Calculated properties

DFT-r2SCAN predicts that interstitial Mo in amorphous GeS<sub>2</sub> (defect charge +4, E<sub>F</sub> at mid-gap, mean over cells (lowest-energy site in each)) (remark: not checked against measurements; a learned potential made the glass; the guest binds to a flaw of the glass in some cells) has a solution energy referenced to bulk Mo of 4.04 eV and an incorporation energy relative to an isolated Mo atom of -1.58 eV.
RPBE//r²SCAN+rVV10 predicts that the reaction O-H* + AlCl3 → O-AlCl2* + HCl (first ligand exchange) on hydroxylated cubic bixbyite In<sub>2</sub>O<sub>3</sub>(111) with 3.4 bridging OH groups per nm² (1.78 nm² simulation cell) (remark: not checked against measurements) has an adsorption energy before reaction (negative if bound) of -1.75 eV, an energy change on going from the separated reactants to the separated products of -0.64 eV, an energy change from the separated reactants to the separated products, at the energetically preferred site found of -1.13 eV, a reaction energy from separated reactants to adsorbed products, before desorption of -0.72 eV and a desorption energy E<sub>des</sub> (gaseous product) of 0.08 eV.
DFT-HSE06 gives Cu on Zr's site in monoclinic ZrO2 in P21/c (net spin 1 μB at charge -2 and 0 μB at charge -3) (remark: such values missed their lab check) an E(q = -2, R<sub>eq</sub> of q = -3) − E(q = -2, R<sub>eq</sub> of q = -2) of 1.11 eV, a S (q = -2, from the q = -3 geometry) of 25, an effective harmonic phonon energy of the q = -2 potential energy curve in the -2/-3 configuration coordinate diagram of 39 meV, an E(q = -3, R<sub>eq</sub> of q = -2) − E(q = -3, R<sub>eq</sub> of q = -3) of 1.08 eV, a S (q = -3, from the q = -2 geometry) of 27 and an effective harmonic phonon energy of the q = -3 potential energy curve in the -2/-3 configuration coordinate diagram of 34 meV.
ωB97X-D3(BJ) gives gaseous Hf(OSi(OCH3)(OSiH3)2)(MeCp)2(CH3) a net dipole moment of 1.79 D.
DFT-HSE06 gives an oxygen vacancy close to the interface between amorphous SiO<sub>2</sub> and (-201) β-Ga<sub>2</sub>O<sub>3</sub> (1.0 Å into the β-Ga2O3 from interface 1, total charge +2, reaction: H in the O vacancy + H on a nearby anion → the vacancy + H2) (remark: one path at one site in one model; not checked against measurements) an activation energy of the forward reaction of 1.51 eV, a reverse activation energy of 1.31 eV and a reaction energy, ΔE of 0.20 eV.
r²SCAN + T-matrix predicts that a substitutional Fe impurity at the Al site (FeAl) in α-Al<sub>2</sub>O<sub>3</sub> (charge state +2, 3 unpaired electrons) (remark: not checked against measurements; the defect's scattering is probably a little low; a charged defect's resonance can depend on the cell's size; leaves out scattering by the defect's spin or reorientation) has a lowest resonant phonon-scattering frequency, sharp or broad, from the scattering phase shifts of 10 THz.
rev-vdW-DF2 on r²SCAN+rVV10 geometries predicts that one Kr atom in a-TiSi<sub>2</sub>O<sub>6</sub> (most favorable site in one cell, center to nearest glass atom 3.07 Å before insertion, shortest contact after insertion 3.17 Å for Kr–O) (remark: not checked against measurements; a learned potential made the glass) has a ΔE<sub>sol</sub> (free gas → dissolved state, negative if exothermic) of -0.21 eV.
DFT-HSE06 predicts that the Ge-Zn pair (GeGa–ZnGa) in monoclinic Ga<sub>2</sub>O<sub>3</sub> (charge +1, spin 1/2, on the Ga site with 4 O at a mean 1.84 Å and the Ga site with 4 O at a mean 1.84 Å, about C1 symmetry, nucleus: O with 3 Ga at 1.87 to 2.02 Å, 2.41 Å from the atom with the most spin) has a p contribution to the site's PAW-sphere spin magnetisation of 0.199 electrons.
DFT-r2SCAN gives an O atom (bonded to 1 In and 3 Zn; 2.74 Å from the defect) at interstitial H (charge -1; as a hydroxyl; nearest metals Zn at 2.3 Å, Zn at 2.3 Å, Zn at 2.5 Å, Zn at 2.5 Å and In at 2.6 Å) in amorphous In-Zn-O with In:Zn = 1:5 (remark: such values missed their lab check; a learned potential made the glass; it may ionize in a larger cell; metals trap two of the electrons, and in HSE06 such forms are almost never as stable as charge +1; the sign means little, as η is near 1) a ¹⁷O NMR quadrupolar coupling parameter C_Q of -3.00 MHz and an electric-field-gradient (EFG) asymmetry η of 0.93.
HSE06-D3(BJ)//r²SCAN+rVV10 gives the etch step F2(g) → F (on a further Ge) + F (on a further Si), with the surface's Si-Ge and Ge-F parted, and Ge-F formed (the first reaction of F2 near the Si-Si back bond of (*Si)SiF3; once the site has reacted with 2 F2) on Si<sub>0.5</sub>Ge<sub>0.5</sub>(100)-(2×1) with its dimer atoms each bearing one F (near the site: one Si atom starts bonded to Si at 2.34, Si at 2.36, Si at 2.38, Ge at 2.40 Å, 1.22 nm² cell) (remark: r2SCAN+rVV10 missed its lab check on barriers; another bond may react more easily; one random arrangement of the alloy; the saddle may be that of another motion) a barrier height measured from the adsorbed state of 0.09 eV, a saddle-point energy relative to the separated reactants of 0.05 eV, a reverse activation energy of 5.79 eV and an overall barrier height, max(E<sub>j</sub> − E<sub>i</sub>) for state j after state i of 0.09 eV.
ωB97M-V/SMD//B3LYP-D4 gives the aqueous cleavage of the In-O bond of In(OH)2(H2O)-OZn(OH)(H2O)2 (a cluster model of an oxide of In, Ga, Zn or Sn, such as IGZO or ITO) by HF with H3O⁺ (microsolvated by 3 additional H2O, c(preassociated etchant) = 1 mol/L, entering ligand first adds to the metal center) (remark: this method missed its lab check; includes the metal's uptake of water; the metal may hold too few waters; forms with a further bridge, which can be much lower, were left out) a TS1 electronic energy relative to the free reactants (In-F bond forms) of -173.3 kJ mol⁻¹, an electronic energy, with respect to the isolated reactants, of the intermediate with the bond unbroken and a new group other than H2O bound to the metal centre of -199.4 kJ mol⁻¹ and an electronic energy of TS2 (In-O bond cleavage and H transfer) relative to the separated reactants of -151.7 kJ mol⁻¹.
DFT-r2SCAN predicts that interstitial La in amorphous Ta<sub>39</sub>Al<sub>14</sub>N<sub>47</sub> (optimized from starting points in the largest free-volume pockets, avg. over sites) (remark: not checked against measurements; a learned potential made the glass) has a solution energy referenced to bulk La of 0.36 eV.
HSE06 on r²SCAN+rVV10 geometries predicts that the polar Pca2₁ phase of ZrO<sub>2</sub> with 3.12 cat.% Zn and compensating vacancies on 1.56% of O sites (lattice-matched to the polar phase's (111) plane under -2% biaxial strain, own minimum-energy orientation, cation disorder from a single Zr<sub>31</sub>ZnO<sub>63</sub> SQS) (remark: not checked against measurements) has a calculated band gap E<sub>g</sub> (counting any defect levels) of 5.07 eV.
harmonic transition-state theory on r²SCAN+rVV10//rev-vdW-DF2 predicts that HCHO(ads) → CH<sub>2</sub>(ads) + O(ads) on Ru(0001) at a CO precoverage of 9.8 nm⁻² (periodic surface cell of 1.02 square nanometres) (remark: the same calculation in rev-vdW-DF2 missed its lab check on clean surfaces' barriers) has a log10(k<sub>1</sub>/s⁻¹), forward step, T = 200 °C of 2.1, a log10(k<sub>1</sub>/s⁻¹), forward step, T = 300 °C of 3.9, a log10(k<sub>1</sub>/s⁻¹), forward step, T = 400 °C of 5.1 and a common logarithm of the rate constant of the back reaction in s⁻¹ per site, at 300 °C and unit coverages of -3.4.
DFT-PBEsol gives Ar randomly substituted for Sc in ScAl<sub>3</sub> in Pm-3m (defect-to-lattice-site ratio 2.9:100, corresponding to 12% of the scandium positions) a g(E<sub>F</sub>), electronic density of states per atom at the Fermi level of 0.34 states/(eV atom).
one-shot HSE06 on r²SCAN+rVV10 orbitals and geometries predicts that a Pca2_1 ZrO<sub>2</sub> (001) slab in vacuum (6 cation layers) (c-axis polarization, 1×2 cell (53 Å²) containing 1 O vacancy and 2 Y in place of Zr, the dopants in the outermost cation plane on the P+ side, with 2 OH⁻ adsorbed on P+ and 2 H⁺ on P−) (remark: not checked against measurements; includes a lasting rearrangement of the host; sensitive to the arrangement of H; the k-mesh can miss a band edge) has an IP of the P+ surface of 7.41 eV, an ionisation energy at the polarisation's negative face of 6.30 eV, an electron affinity (EA) on the face with positive polarisation charge of 2.42 eV, an EA of the negatively polarized surface of 1.31 eV and a calculated band gap E<sub>g</sub> (counting any surface states) of 4.99 eV.
RPBE on r²SCAN geometries predicts that an interstitial Zn atom (Zn<sub>i</sub>) in MoP in P-6m2 (remark: not checked against measurements) has a solution energy of Zn relative to bulk Zn of 4.59 eV.
r²SCAN+rVV10 on rev-vdW-DF2 geometries gives an ordered monolayer of the alkyne C8H6 (Si-H* + R-C≡CH → Si-CH=CHR*, R = phenyl) on H-passivated Si(110) surface with one H per top-layer Si (4.79 molecules/nm², 2 per cell) (remark: not checked against measurements) a grafting energy per molecule from the vapour onto the ungrafted surface (favourable when negative) of -2.55 eV.
HISS predicts that C_Si–H complex near the SiO<sub>2</sub>/4H-SiC(11-20) interface (site 2.3 Å into 4H-SiC from slab interface 1) (remark: one site in one model; its depth differs with its charge; not checked against measurements) has a binding energy of H relative to a free H atom (positive if bound), charge state +1 before and after binding of 3.59 eV and a binding energy relative to an isolated H atom (positive if bound) with the Fermi level at the 4H-SiC valence band maximum of 3.59 eV.
G0W0@ωB97X-D3(BJ)//ωB97X-D3(BJ) gives gaseous OsO2F2 (name: difluorodioxoosmium) (remark: not checked against measurements) a binding energy of the occupied level numbered 1 from the HOMO, degenerate sets counted once of 10.7 eV, a binding energy of the occupied level numbered 2 from the HOMO, degenerate sets counted once of 13.8 eV, a binding energy of the occupied level numbered 3 from the HOMO, degenerate sets counted once of 14.2 eV, a binding energy of the occupied level numbered 4 from the HOMO, degenerate sets counted once of 14.8 eV, a binding energy of the occupied level numbered 5 from the HOMO, degenerate sets counted once of 14.9 eV and a binding energy of the occupied level numbered 6 from the HOMO, degenerate sets counted once of 15.2 eV.
r²SCAN + transition-state theory gives an O vacancy holding one H in amorphous InGaZnO4 of low density (5.53 g/cm³) (mean over sites) (remark: a learned potential made the glass; not checked against measurements) a log10 of the hop rate (s⁻¹) for the lowest-barrier H jump between metal atoms, charge state +1, 100 °C of -4.2 and a log10 of the hop rate (s⁻¹) for the lowest-barrier H jump between metal atoms, charge state +1, 250 °C of 0.8.
DFT-HSE06 predicts that a Ga vacancy with 3 extra H atoms near the Al<sub>2</sub>O<sub>3</sub>/GaN(0001) interface (interface 1 (Al<sub>2</sub>O<sub>3</sub> on Ga-polar GaN(0001)), 0.8 Å into the GaN) (remark: one site in one model; the defect moves or rebonds away from this site; this method missed its lab check) has an isotropic N-14 hyperfine coupling constant of the atom with the largest spin density, charge state +4 of 24.6 MHz.
r²SCAN+rVV10 predicts that the reaction Si-C + CH3OH → Si-OCH3 + H-C of one molecule with one Si-C bond in organosilicate glass (SiCOH) with CH2 as a quarter of its bridges (modelled as Si32C16O48H32) (at one 1.86 Å bond picked for a low transition state, with the attacked Si bonded to 3 O and 1 C, and the leaving C to 2 H and 2 Si at angles of 110°, 110° and 112° to the bond) (remark: not checked against measurements; the glass is a bond-switching model) has an energy of the unreacted molecule adjacent to the bond vs. the isolated molecule and guest-free glass of -0.52 eV.
ωB97M-V//r²SCAN+rVV10 predicts that the reaction NiBr* + F* + HBr(g) → NiBr2* + HF(g) at a top Ni atom (originally bonded to 5 F) on NiF2(110) (1.20 nm² cell) (remark: not checked against measurements; a state may be metastable) has a reaction energy of ligand uptake of -0.50 eV.